First-principles data

1. ZrP<sub>2</sub>O<sub>6</sub>F<sub>2</sub> (space group P-3m1): r2SCAN+rVV10 volume 13 A^3/atom